Simulation summary

bare Cu(111), H2O adsorbed on a full inhibitor layer of isopropanol (bound by iPrOH → C3H7O* + ½ H2; 3.4 per nm²), 1.48 nm² cell by optB88-vdW//r2SCAN+rVV10 (remark: r2SCAN+rVV10 missed its lab check on layers' densities and losses) → molecular adsorption energy (negative if bound) -0.34 eV
amorphous SiO2 surface bearing 4.1 OH groups per nm², reaction O-H* + MoO2Cl2 → O-MoO2Cl* + HCl at a full inhibitor layer of (dimethylamino)dimethyl(octyl)silane (bound by SiMe2(nOct)(NMe2) + H* → SiC10H23* + C2H7N; 2.8 per nm²), less one molecule per cell,, 1.45 nm² slab cell, gas phase at 10 Pa by transition-state theory on r2SCAN+rVV10 (remark: not checked against measurements; one patch of a glass that a learned potential made; the reference layer relaxed to a lower form; the slab has a lower form; with estimated vibrations) → log10 of the net rate per site in s⁻¹, ignoring competing reactions (250 °C) -3.6, log10 of the net rate per site in s⁻¹, ignoring competing reactions (400 °C) -3.1, log10 of the net rate per site in s⁻¹, ignoring competing reactions (550 °C) -2.7
O-covered TiN(111) (1 ML O in the sites the next N layer would occupy), 1/3 of the O carrying H, Mo(C6H6)2 adsorbed, 0.93 nm² of surface per supercell by optB88-vdW//r2SCAN+rVV10 (remark: not checked against measurements; a structure isn't fully relaxed) → molecular adsorption energy (negative if bound) -1.11 eV
clean W(110), reaction Hf(NMe2)4 → Hf(NMe2)3* + NMe2* (Hf(NMe2)4 = tetrakis(dimethylamido)hafnium) at a full inhibitor layer of CF3C2H4SH (bound by CF3C2H4SH → C3H4SF3* + ½ H2; 6.1 per nm²), 1.48 nm² of surface per supercell by r2SCAN+rVV10 (remark: not checked against measurements; a surface atom is drawn up, over an unknown barrier; from a constrained structure, not a true saddle) → transition-state energy (relative to the separated reactants) 8.66 eV, activation barrier (from the adsorbed state) 9.26 eV, shift of the transition-state energy by the inhibitor (inhibited less uninhibited surface, each at its best site) 12.24 eV